DFT results

## Lu2TlF7 [Cmmm]
DFT (PBEsol) results
shear modulus (Hill average): 26.15 GPa
Young's modulus (Hill average): 69.62 GPa
Poisson's ratio (Hill average): 0.331
longitudinal speed of sound in a polycrystal: 3.841 km/s
transverse speed of sound in a polycrystal: 1.929 km/s

## SrNiGe3 [I4mm]
PET-OMat-S (machine-learned potential) results
shear modulus (Hill average): 35.08 GPa
Young's modulus (Hill average): 90.63 GPa
elastic constant C11: 107.7 GPa
elastic constant C12: 56.24 GPa
elastic constant C13: 51.48 GPa
elastic constant C33: 119.2 GPa

## Cs3Bi3S3TeSe2 [Cm]
MACE-MPA-0 (machine-learned potential) results
shear modulus (Hill average): 15.81 GPa
Young's modulus (Hill average): 40.47 GPa
highest zone-centre vibration of the computed cell: 214.3 cm⁻¹
energy of mixing from CsBiSTe and CsBiSSe in the R3m structure: 6.197 meV/atom
Poisson's ratio (Hill average): 0.280
longitudinal speed of sound in a polycrystal: 3.030 km/s

## KNbO3 [Pm-3m]
DFT-LDA results
shear modulus (Hill average): 129.4 GPa
Young's modulus (Hill average): 322.0 GPa
elastic constant C11: 468.4 GPa
elastic constant C12: 79.91 GPa
elastic constant C44: 98.10 GPa
Poisson's ratio (Hill average): 0.244
experiment: C11 = 255 GPa (cubic perovskite), C12 = 80 GPa (cubic perovskite), C44 = 90 GPa (cubic perovskite)